First-principles data

We ran HSE06 on Cr at the Hf position in monoclinic hafnium oxide [No. 14] (charge -2, spin 2, about C1 symmetry, nucleus: Hf with 7 O at 2.04 to 2.28 Å, 3.48 Å from the atom with the most spin, mean of 2 alike) (remark: hardly checked against measurements for such a metal; the isotropic part lacks core polarization) and found that its A_iso(¹⁷⁷Hf) is 1.53 MHz and its b(¹⁷⁷Hf) in A∥ = a + 2b is 0.09 MHz.